hybrid DFT (HSE06) run on YAl3N4 (space group Cm), Pt substitutional on Y (Pt_Y), ordered alloy, elemental reference states for all atomic chemical potentials (remark: a hybrid suits this metal reservoir poorly; not checked against measurements) finished: formation energy with the Fermi level at midgap = 5.40 eV, thermodynamically stable charge state at EF = E_VBM + Eg/2 = 0.00 e, E_f(q = +2, EF = E_VBM) = 3.47 eV, E_f(q = +1, EF = E_VBM) = 3.98 eV, E_f(q = 0, EF = E_VBM) = 5.40 eV, E_f(q = -1, EF = E_VBM) = 7.43 eV
DFT (r2SCAN) run on In-Ga-O in the amorphous phase (In:Ga at. ratio 1:1), O atom (bonded to 2 In and 1 Ga; 3.86 Å from the defect) at interstitial H (charge -1; as a hydroxyl; nearest metals Ga at 2.3 Å, Ga at 2.6 Å, In at 2.6 Å, Ga at 2.6 Å and In at 2.7 Å) (remark: not checked against measurements; a learned potential made the glass; metals trap two of the electrons, and in HSE06 such forms are almost never as stable as charge +1; includes a lasting rearrangement of the glass; without the cell's charged background, about 0.2 eV higher per unit of positive charge; with the core hole its sign may differ) finished: O 1s BE shift (initial state only) vs. mean O BE of the defect-free film = 0.02 eV, defect-induced initial-state shift in the O 1s binding energy of the same atom = 0.23 eV
r2SCAN+rVV10 run on Sc/Mo co-substituted Pca2₁ Hf0.5Zr0.5O2 (Sc on 12.5% of cation sites, Mo on 6.25% of cation sites), 0 GPa, Hf13Zr13Sc4Mo2O64 quasirandom supercell, single configuration finished: average Born effective charge of Sc = 4.08 e, average Born effective charge of Hf = 5.30 e, average Born effective charge of Zr = 5.35 e, average Born effective charge of Mo = 6.24 e, average Born effective charge of O = -2.61 e
optB86b-vdW on r2SCAN geometries run on Ru2Al3 (space group I4/mmm), Ti diffusing by the vacancy mechanism, Al-substitutional, in a pair with V_Al, rich limits at Δμi = 0 or zero vacancy formation energy, whichever is reached first, without other compounds (remark: the same calculation in r2SCAN missed its lab check; a lower, disordered structure isn't counted; an upper bound; diffusion in real samples may be far faster) finished: Q with thermal equilibrium vacancies (Ru-rich limit) = 2.78 eV, Q with thermal equilibrium vacancies (Al-rich limit) = 3.89 eV
r2SCAN ΔSCF on r2SCAN+rVV10 geometries run on low-cristobalite SiO2 (101) facet terminated by single silanols at 4.9/nm², C atom (in C12H14Hf; bonded to 3 C and Hf; one of 2 alike) of the adsorbed product of the step O-Hf(MeCp)2(OMe)* + H → O-Hf(MeCp)2* + MeOH (earlier: Hf(MeCp)2Me(OMe) binds at O-H and loses Me as CH4), surface concentration Γ = 0.61 nm⁻² (remark: not checked against measurements; the product may have lower forms) finished: core-level C 1s binding-energy shift (relative to C bonded to 3 C and Hf in gaseous Hf(MeCp)2Me(OMe)) = 0.00 eV
r2SCAN on HSE06 geometries run on monoclinic zirconium(IV) oxide, Cr substitutional on Zr (Cr_Zr), charge 0, spin 1, about C1 symmetry, nucleus: Cr with 6 O at 1.79 to 2.33 Å, part of the defect and with the most spin finished: Voronoi atomic spin population ρ = 2.017 electrons
hybrid DFT (HSE06) run on 4H-carborundum, H interstitial paired with a Be substitutional on Si (H_i–Be_Si), 4H polytype, charge 0, spin 1/2, on the quasi-cubic site of Si, about C1 symmetry, nucleus: C with 3 Si at 1.86 to 1.87 Å and 1 Be at 1.93 Å, with the most spin finished: A(¹³C) principal value (smallest in magnitude) = 0.48 MHz, ¹³C hyperfine principal value A2 (intermediate in magnitude) = 0.59 MHz, ¹³C hyperfine tensor eigenvalue with the largest absolute value = 87.9 MHz, core polarisation term of the ¹³C isotropic HFCC = -33.4 MHz
RPBE run on Ti diffusion along the Σ3 (111)[1-10] symmetric tilt grain boundary in fcc Al (remark: the same calculation in r2SCAN missed its lab check) finished: relative stability of substitutional Ti (energy above the lowest-energy Ti state there) = 0.00 eV, energy of the Ti–vacancy complex on Al sites above the most stable Ti configuration there = 0.51 eV
r2SCAN with semicore states run on amorphous mixed oxide of indium, gallium and zinc in the atomic proportions 2:3:1, Zn atom (bonded to 4 O at 1.96 to 2.02 Å), undefected host, quenched structure no. 3 (remark: such values missed their lab check; a learned potential made the glass) finished: C_Q(⁶⁷Zn) = 20.7 MHz
DFT (r2SCAN) run on PtAl2 (space group Fm-3m), Mo on Pt's site (remark: not checked against measurements) finished: defect formation energy of dissolved Mo, chemical potentials fixed by bulk Mo and bulk Pt = 4.73 eV
r2SCAN+rVV10 run on Sn_3 cluster on the clean wurtzite ZnO(10-10) surface, lowest-energy flat-lying configuration finished: d_min(Sn-Sn) in the cluster = 2.85 Å, shortest bond length to surface O = 2.21 Å, Bader net charge on the supported cluster (positive = electron-deficient) = 1.32 e, Hirshfeld-partitioned net spin moment on the supported cluster = 0.0 μB, E_adh, frozen free-cluster reference (positive = bound) = 4.92 eV
r2SCAN + transition-state theory with a kT/h prefactor run on a Si dangling bond (backed by three N) near the interface of SiO2 on Si3N4, 6.8 Å into the amorphous Si3N4 from interface 1, total charge 0, reaction: Si-H → bare Si + H on a nearby anion (remark: one path at one site in one model; not checked against measurements) finished: log10 of the ZPE-corrected forward rate constant in s⁻¹ at 125 °C = -20.5, log10 of the ZPE-corrected forward rate constant in s⁻¹ at 400 °C = -6.6, log10 kr (s⁻¹, ZPE-corrected, T = 125 °C) = 5.6, log10 kr (s⁻¹, ZPE-corrected, T = 400 °C) = 8.8
optB88-vdW//rev-vdW-DF2 run on Al bearing 3 CH3CH(CH2)CH3 ligands, adsorbed on the mixed Al–Ru-terminated (110) facet of RuAl (remark: the same calculation in rev-vdW-DF2 missed its lab check on binding energies) finished: ΔG of adsorption at 200 °C and a pressure of 10 Pa, harmonic adsorbate model = -1.18 eV, ΔG of adsorption at 300 °C and a pressure of 10 Pa, harmonic adsorbate model = -0.85 eV, ΔG of adsorption at 400 °C and a pressure of 10 Pa, harmonic adsorbate model = -0.53 eV
DFT-PBEsol run on Re_5/c-TaN(100) (clean surface, distorted cubic substrate) (remark: a soft, vacancy-free slab, unlike the real crystal; the same calculation in r2SCAN+rVV10 missed its lab check; reactions weren't searched for, so a lower one may exist) finished: energy of the surface-bond-breaking configuration relative to the lowest-energy intact configuration = -0.78 eV
PBEsol on HSE06 geometries run on zincblende Si0.5Ge0.5, Mn interstitial (Mn_i), an ordered alloy, charge +1, spin 2, about C3v symmetry, nucleus: Si with 4 Ge at 2.39 to 2.46 Å and 1 Mn at 2.52 Å, 2.52 Å from the atom with the most spin, mean of 3 alike (remark: the isotropic part lacks core polarization) finished: isotropic hyperfine constant a(²⁹Si) = 4.33 MHz, anisotropic ²⁹Si hyperfine constant b (A∥ = a + 2b) = 1.11 MHz
PBEsol ΔSCF on r2SCAN geometries run on monoclinic HfO2 (space group P21/c), S on O's site next to interstitial Cu, charge -1, on the O site with 3 Hf at 2.04 to 2.14 Å, atom: S with 4 Hf at 2.38 to 2.69 Å, 1 Cu at 2.49 Å and 7 O at 2.57 to 3.00 Å, part of the defect (remark: such values missed their lab check, which had only other elements) finished: S 2p core-level shift with respect to S_O in the 0 charge state = -0.20 eV
r2SCAN ΔSCF on r2SCAN+rVV10 geometries run on (110) surface of molybdenum with a 2×1 superstructure of oxygen in threefold hollows at half-monolayer coverage, C atom (in C12H10Co2O6; bonded to O, C and 2 Co) of reacted dicobalt hexacarbonyl tert-butylacetylene (rearranged), surface concentration Γ = 0.55 nm⁻² (remark: its lab check passed, but had no case like this; other products may be lower) finished: C 1s core-level binding energy (CLBE, Fermi-level reference, aligned to one measured peak) = 285.30 eV
ωB97M-V on a saddle from the learned potential OrbMol-v2 run on gas-phase protolysis Co(EtCp)2 + HCl → Co(EtCp)Cl + EtCpH, EtCpH: 1-ethylcyclopentadiene (remark: not checked against measurements; DFT didn't confirm this saddle) finished: transition-state electronic energy relative to the separated reactants (doublet path, step 1 of 2) = 71.8 kJ/mol
DFT (r2SCAN) run on amorphous Ga-Zn oxide (Ga:Zn = 5:1), O atom (bonded to 2 Ga and 1 Zn; 3.69 Å from the defect) at interstitial H (charge -1; as a hydroxyl; nearest metals Ga at 2.3 Å, Ga at 2.5 Å, Ga at 2.6 Å, Zn at 2.7 Å and Ga at 2.9 Å) (remark: not checked against measurements; a learned potential made the glass; metals trap two of the electrons; without the cell's charged background, about 0.2 eV higher per unit of positive charge; with the core hole its sign may differ) finished: O 1s BE shift (initial state only) vs. mean O BE of the defect-free film = -0.50 eV, defect-induced initial-state shift in the O 1s binding energy of the same atom = -0.58 eV
r2SCAN+rVV10 run on polar orthorhombic Pca2_1 phase of ZrO2 with 12.5% of its cations replaced by Al plane by plane in adjacent planes normal to its a axis and 3.12% of its O sites vacant for charge compensation, homogeneous switching via polar/spacer layer exchange, stress-free Zr28Al4O62 cell (remark: the polar phase is strongly distorted) finished: mean anion displacement relative to the cations = 0.381 Å, effective charge of an anion over its travel = -1.98 e
BEEF-vdW on rev-vdW-DF2 geometries run on bare WC(0001), ending in W, ordered monolayer of the thiol C6H6S (R-SH → RS* + ½ H2, R = phenyl) (remark: this kind of calculation missed its lab check; at one density or more, a ring has leant over, and binds through its carbons) finished: energetically most favorable coverage on a per-molecule basis (out of 3.42, 3.9 and 4.55) = 4.55 molecules/nm²
HSE06 on r2SCAN+rVV10 geometries run on Mg/Nb co-substituted Pca2₁ Hf0.5Zr0.5O2 (Mg on 6.25% of cation sites, Nb on 12.5% of cation sites), unstressed, one Hf13Zr13Nb4Mg2O64 SQS, uniform polarization inversion, SA-type oxygen displacement across the cation planes, Pbcm structure on the path finished: theoretical bandgap (at the transition state) = 4.05 eV
PBEsol on rescaled r2SCAN geometries run on TiTaN2 (space group I41/amd), O trapped at a vacancy of N, O next to 3 Ta and 3 Ti and 2 N, including the vacancy's formation, O taken from H2O with release of H2, removed N referred to the pure element (remark: not checked against measurements; the real crystal is probably full of vacancies, unlike this ideal one) finished: solution energy without ZPE correction = 1.52 eV, heat of solution with the ZPE correction calculated in r2SCAN = 1.28 eV
hybrid DFT (HSE06) run on ordered Hf0.5Zr0.5O2 (space group P-1), Sc substitutional on Zr (Sc_Zr), atomically ordered alloy finished: nearest-neighbour distance dNN of Sc (neighbour: O), charge +2 = 2.01 Å, off-center distance of the Sc dopant, charge state +2 = 0.29 Å, nearest-neighbour distance dNN of Sc (neighbour: O), charge +1 = 2.06 Å, off-center distance of the Sc dopant, charge state +1 = 0.21 Å, nearest-neighbour distance dNN of Sc (neighbour: O), charge -1 = 2.06 Å, off-center distance of the Sc dopant, charge state -1 = 0.02 Å